DFT results

compound	symmetry	functional	result
C<sub>10</sub>H<sub>6</sub>N<sub>2</sub>O<sub>2</sub>	P-1, No. 2	r2SCAN+rVV10 shifted to the HSE06 gap	RI at 589 nm (vibration direction 39° from a) 1.52; n(589 nm) at 28° from the b axis 2.10; RI at 589 nm (vibration direction 51° from a) 2.72
TaSe<sub>2</sub>	Pm, No. 6	r2SCAN+rVV10 shifted to the HSE06 gap	n<sub>∞</sub> 4.65; high-frequency relative permittivity 21.6; index of refraction at 589 nm 2.92; double refraction at long wavelengths 2.032; Δn(589 nm) 0.402; direct optical absorption onset E<sub>onset</sub> at 1 μm⁻¹ 0.59 eV
Zr<sub>2</sub>CoIr<sub>3</sub>Si<sub>4</sub>	P-4m2, No. 115	r2SCAN	interband ε<sub>2</sub> at 3 eV 14; interband ε<sub>2</sub> at 5 eV 8.6
Zr<sub>5</sub>TaSb<sub>2</sub>	I4/mcm, No. 140	r2SCAN	product of resistivity and electron mean free path along the least favourable axis 43.0 ×10⁻¹⁶ Ω m²
Pd<sub>5</sub>AgS	P4/mmm, No. 123	r2SCAN	E<sub>form</sub> -0.15 eV/atom
Ca<sub>3</sub>Au<sub>8</sub>Sb	R3m, No. 160	r2SCAN	closest Au–Au contact distance 2.77 angstrom; shortest Ca–Au bond length 3.14 angstrom; shortest Au–Sb bond length 3.27 angstrom
MgIn2Se4	P-42m	r2SCAN+rVV10	hole effective mass in the ab plane 0.94 m_e; hole effective mass along the c axis 1.2 m_e
monoclinic UCs₂S₂Br₄	C2/m, no. 12	r2SCAN+rVV10 shifted to the HSE06 gap	n<sub>∞</sub> 2.02; high-frequency relative permittivity 4.08; index of refraction at 589 nm 2.14; double refraction at long wavelengths 0.214; Δn(589 nm) 0.238; direct optical absorption onset E<sub>onset</sub> at 1 μm⁻¹ 2.71 eV
HF	Cmcm, No. 63	r2SCAN+rVV10	compression modulus 19 GPa
LaAg<sub>2</sub>InF<sub>8</sub>	P2/m, No. 10	r2SCAN	K/G 3.57; longitudinal sound velocity 4.09 km s⁻¹; S-wave velocity V<sub>S</sub> 1.85 km s⁻¹; v<sub>m</sub> 2.08 km s⁻¹; Debye temp. 254 K; glass limit of κ<sub>lat</sub> 0.72 W m⁻¹ K⁻¹
Li3Ca2PaSe6	C2/m	HSE06	calculated smallest direct gap 2.91 eV; calculated band gap with SOC 2.74 eV; calculated direct gap E<sub>g</sub>,dir with spin-orbit coupling included 2.77 eV
YIn<sub>2</sub>	I4<sub>1</sub>/amd, No. 141	r2SCAN	elastic shear modulus 34.1 GPa; Young's modulus (Y) 85.9 GPa; lateral contraction ratio ν 0.26; crystallographic density D<sub>x</sub> 6.94 g/cm^3; bulk modulus 59.8 GPa; universal elastic anisotropy (A<sub>U</sub>) 0.37
CsAu<sub>3</sub>Te<sub>2</sub>	P-3m1, No. 164	r2SCAN+rVV10	cell volume per atom 33.3 A^3/atom
Cu<sub>2</sub>FeSiSe<sub>4</sub>	I-42m, No. 121	r2SCAN shifted to the HSE06 gap	n<sub>∞</sub> 2.74; high-frequency relative permittivity 7.50; index of refraction at 589 nm 3.11; double refraction at long wavelengths 0.068; Δn(589 nm) 0.095; direct optical absorption onset E<sub>onset</sub> at 1 μm⁻¹ 2.36 eV
K<sub>2</sub>LiNiCl<sub>6</sub>	R-3m, No. 166	r2SCAN+U	shortest Ni–Cl bond length 2.32 angstrom; shortest Li–Cl bond length 2.50 angstrom; shortest K–Cl bond length 3.31 angstrom
Mg<sub>9</sub>In<sub>2</sub>Sn	P4/mmm, No. 123	r2SCAN	E<sub>form</sub> -0.12 eV/atom